Calculated properties

Compound; Space group; Theory; Mean atomic volume [Å^3/atom]
DyCuO3; Pnma; r2SCAN+U+rVV10; 11